Simulation summary

r²SCAN+rVV10 gives a surface Ga atom (bonded to 3 N, and to C of the adsorbate; 0.1 Å above the adsorbate-free surface's top heavy atom) beside intact adsorbed C2H4 on bare GaN(10-10) (coverage 1.01 per nm²) a shortest Ga–N bond length of 1.95 Å, a longest Ga-N bond distance of 2.02 Å and a Ga–C bond length to the adsorbate of 1.98 Å.